Calculations on the gas-phase reaction WF6 + cyclo[NHSiH2NHSiH2] → W(cyclo[NSiH2NHSiH2])F5 + HF (second reactant: a molecular model of a silazane ring of two Si; surface modeled: silicon nitride) with ωB97X-D3(BJ) yield a newly formed W–N bond distance in product 1 of 1.89 Å, a MBO of the newly formed W–N bond in product 1 of 1.32, a first product's Hirshfeld charge on tungsten of 0.93 e, an interatomic distance R(H-F) of the newly created bond in the second product of 0.93 Å and a BO_Mayer(H–F) of the new bond in product 2 of 0.97.
Calculations on gaseous W(NtBu)2Et2 with PBE0-D3(BJ) yield a coordination bond length W-N, central atom to ligand of 1.746 Å, a coordination bond length W-C, central atom to ligand of 2.124 Å, an intrinsic atomic orbital charge on the central W of 1.40 e and an atoms-in-molecules (AIM) charge of the central W atom of 2.32 e.
Calculations on gaseous W(NtBu) (name: (tert-butylimido)tungsten) with ωB97X-D3(BJ) yield a d(W–N) of 1.688 Å.
With ωB97X-D3(BJ), we obtain for gaseous W(NH3)⁺ (sextet, cation of: amminetungsten) a d(W–N) of 2.170 Å.
Calculations on WCl₆ + (CH₃)₂NNH₂ → W(CH₃N(CH₃)NH)Cl₅ + HCl (protonolysis, gas phase) with ωB97X-D3(BJ) yield a newly formed W–N bond distance in product 1 of 1.89 Å, a MBO of the newly formed W–N bond in product 1 of 1.74, a first product's Hirshfeld charge on tungsten of 0.56 e, an interatomic distance R(H-Cl) of the newly created bond in the second product of 1.28 Å and a BO_Mayer(H–Cl) of the new bond in product 2 of 0.99.
Calculations on gaseous W(NEtMe)6 with PBE0-D3(BJ) yield a coordination bond length W-N, central atom to ligand of 2.030 Å, an intrinsic atomic orbital charge on the central W of 1.62 e and an atoms-in-molecules (AIM) charge of the central W atom of 2.74 e.